{"formula": "MoLi6N4", "sg": "P4_2/nmc", "xc": "r²SCAN", "highest phonon frequency [cm-1]": 889, "mean phonon frequency [cm-1]": 442, "Debye temperature of the mean phonon frequency [K]": 848, "widest phonon gap [cm-1]": 87, "zero point energy [meV/atom]": 82.2, "isochoric specific heat at 298 K [J/(g K)]": 0.977}
{"formula": "BiLaK2Te4", "sg": "P2/m", "xc": "r2SCAN+rVV10", "highest phonon frequency [cm-1]": 162, "highest longitudinal phonon frequency at gamma [cm-1]": 162, "mean phonon frequency [cm-1]": 91, "Debye temperature of the mean phonon frequency [K]": 175, "widest phonon gap [cm-1]": 0, "zero point energy [meV/atom]": 17.0}
{"formula": "GaDy3O6", "sg": "Cmc2_1", "xc": "r²SCAN", "highest phonon frequency [cm-1]": 687, "highest longitudinal phonon frequency at gamma [cm-1]": 687, "mean phonon frequency [cm-1]": 328, "Debye temperature of the mean phonon frequency [K]": 628, "widest phonon gap [cm-1]": 25, "zero point energy [meV/atom]": 60.9}
{"formula": "ordered Hf0.5Zr0.5S2", "sg": "C2/m", "xc": "r2SCAN+rVV10", "highest phonon frequency [cm-1]": 348, "highest longitudinal phonon frequency at gamma [cm-1]": 342, "mean phonon frequency [cm-1]": 216, "Debye temperature of the mean phonon frequency [K]": 414, "widest phonon gap [cm-1]": 0, "zero point energy [meV/atom]": 40.1}
{"formula": "orthorhombic antiperovskite Ca3GeO", "sg": "Pnma", "xc": "r²SCAN", "highest phonon frequency [cm-1]": 429, "mean phonon frequency [cm-1]": 204, "Debye temperature of the mean phonon frequency [K]": 392, "widest phonon gap [cm-1]": 0, "zero point energy [meV/atom]": 38.0, "isochoric specific heat at 298 K [J/(g K)]": 0.543}
{"formula": "In4Ba5Te4S7", "sg": "Imm2", "xc": "r2SCAN+rVV10", "highest phonon frequency [cm-1]": 356, "highest longitudinal phonon frequency at gamma [cm-1]": 356, "mean phonon frequency [cm-1]": 138, "Debye temperature of the mean phonon frequency [K]": 265, "widest phonon gap [cm-1]": 22, "zero point energy [meV/atom]": 25.7}
{"formula": "Sr6MnIn(BO3)6", "sg": "P-1", "xc": "r2SCAN+U", "highest phonon frequency [cm-1]": 1361, "highest longitudinal phonon frequency at gamma [cm-1]": 1358, "mean phonon frequency [cm-1]": 472, "Debye temperature of the mean phonon frequency [K]": 906, "widest phonon gap [cm-1]": 209, "zero point energy [meV/atom]": 87.8}
{"formula": "TlN2H6Cl", "sg": "C2/c", "xc": "r2SCAN+rVV10", "highest phonon frequency [cm-1]": 3563, "highest longitudinal phonon frequency at gamma [cm-1]": 3563, "mean phonon frequency [cm-1]": 1114, "Debye temperature of the mean phonon frequency [K]": 2138, "widest phonon gap [cm-1]": 1688, "zero point energy [meV/atom]": 207.2}
{"formula": "pyrite-type lead(IV) oxide", "sg": "Pa-3", "xc": "r²SCAN", "remark": "may be too low, without LO-TO splitting", "highest phonon frequency [cm-1]": 570}
{"formula": "EuB3O6", "sg": "C2/c", "xc": "r²SCAN", "remark": "has imaginary modes; may be too low, without LO-TO splitting", "highest phonon frequency [cm-1]": 1467}
{"formula": "Mg3BiSb", "sg": "P3m1", "xc": "r2SCAN+rVV10", "highest phonon frequency [cm-1]": 294, "highest longitudinal phonon frequency at gamma [cm-1]": 250, "mean phonon frequency [cm-1]": 146, "Debye temperature of the mean phonon frequency [K]": 280, "widest phonon gap [cm-1]": 0, "zero point energy [meV/atom]": 27.1}
{"formula": "hexagonal cobalt monoselenide", "xc": "r²SCAN", "highest phonon frequency [cm-1]": 231, "mean phonon frequency [cm-1]": 151, "Debye temperature of the mean phonon frequency [K]": 289, "widest phonon gap [cm-1]": 0, "zero point energy [meV/atom]": 28.0, "isochoric specific heat at 298 K [J/(g K)]": 0.345}